At the r²SCAN level, monoclinic Mg₂CdZnSO₃ in Pm shows a hole mass (harmonic mean over directions) of 0.603 m_e.

According to r²SCAN, LuTaO4 in C2/m (remark: doubtful) has a hole mass (harmonic mean over directions) of 6.510 m_e.

At the GGA-PBE level, Te3SeO12 in P-1 (remark: doubtful) shows a hole mass (harmonic mean over directions) of 5.686 m_e.

According to revPBE, ZrTi3S7O in Cm has a hole mass (harmonic mean over directions) of 1.298 m_e.

According to GGA-PBEsol, cubic ordered CsCd₀.₅Hg₀.₅Cl₃ in Fm3̄m (remark: doubtful) has a hole mass (harmonic mean over directions) of 0.516 m_e.

At the revPBE+D3(BJ) level, In3Ga3Se4Te2 in Cm shows a hole mass (harmonic mean over directions) of 0.150 m_e.

According to r²SCAN, orthorhombic potassium rubidium nickel oxide KRbNiO₂ in Cmcm (remark: doubtful) has a hole mass (harmonic mean over directions) of 1.941 m_e.

At the GGA-PBE level, monoclinic ordered MgGe₀.₅Si₀.₅N₂ in Pc shows a hole mass (harmonic mean over directions) of 1.562 m_e.

According to r²SCAN, tetragonal Pb₃Sn₂SeTe₄ in I4mm (remark: doubtful: the gap is so narrow that the bands may be inverted) has a hole mass (harmonic mean over directions) of 0.079 m_e.

According to GGA-PBEsol, rhombohedral lanthanum scandium gallium oxide LaSc₂GaO₆ in R3 has a hole mass (harmonic mean over directions) of 1.758 m_e, a shear modulus (Hill average) of 70.14 GPa, a Young's modulus (Hill average) of 184.2 GPa, an elastic constant C11 of 294.5 GPa, an elastic constant C12 of 147.1 GPa and an elastic constant C13 of 99.46 GPa.

According to GGA-PBE, monoclinic magnesium beryllium oxide MgBe₃O₄ in Cm (remark: doubtful) has a hole mass (harmonic mean over directions) of 1.630 m_e.

According to LDA, orthorhombic GeCSi₄ in C222₁ (remark: doubtful: the gap is so narrow that the bands may be inverted) has a hole mass (harmonic mean over directions) of 0.341 m_e.

According to GGA-PBEsol, orthorhombic Al₈N₂As₄SbP in Fmm2 has a hole mass (harmonic mean over directions) of 0.261 m_e and an energy of mixing from Al4NAs2Sb and Al4NAs2P in the Pmm2 structure of 4.915 meV/atom.

According to r²SCAN+D3(BJ), a sheet of monoclinic ZrPtS₂Se₂ in Pm (thickness of 2 layers) has a hole mass (harmonic mean over directions) of 0.678 m_e.

At the r²SCAN level, a sheet of ordered Sn₀.₇₅Ge₀.₂₅O (remark: doubtful: it relaxed to a cell whose proportions differ from the given one's by over 8%) shows a hole mass (harmonic mean over directions) of 1.220 m_e and an energy of mixing from SnO and GeO as such sheets of -0.402 meV/atom.

According to LDA, trigonal cadmium magnesium zinc selenide CdMg₄ZnSe₆ in P3m1 has a hole mass (harmonic mean over directions) of 0.441 m_e, a shear modulus (Hill average) of 16.45 GPa, a Young's modulus (Hill average) of 44.81 GPa, an elastic constant C11 of 77.40 GPa, an elastic constant C12 of 45.03 GPa and an elastic constant C13 of 39.10 GPa.

According to r²SCAN+rVV10, rhombohedral GeBi₂Te₄ in R3m has a hole mass (harmonic mean over directions) of 0.647 m_e.

At the r²SCAN+rVV10 level, monoclinic ordered Sb₂Te₀.₇₅Se₀.₅S₁.₇₅ in Pm shows a hole mass (harmonic mean over directions) of 0.735 m_e.

According to GGA-PBE, monoclinic W₂MoS₅Se in Cm has a hole mass (harmonic mean over directions) of 0.663 m_e.

According to GGA-PBE, a sheet of ordered Bi₂Te₀.₅S₂.₅ has a hole mass (harmonic mean over directions) of 1.066 m_e and an energy of mixing from Bi2Te3 and Bi2S3 as such sheets of 47.92 meV/atom.

According to r²SCAN+rVV10, hexagonal Sb₂Ge₃O₉ in P6₃/m has a hole mass (harmonic mean over directions) of 1.508 m_e.

According to GGA-PBE, ZnCdIn2Al2O8 in Imm2 (remark: doubtful) has a hole mass (harmonic mean over directions) of 1.763 m_e.

At the PBEsol+D3(BJ) level, orthorhombic ordered Ga₀.₅Al₀.₅Sb₀.₂₅As₀.₇₅ in Fmm2 shows a hole mass (harmonic mean over directions) of 0.106 m_e.

According to AM05, InGa3Al4O12 in R3 has a hole mass (harmonic mean over directions) of 2.236 m_e.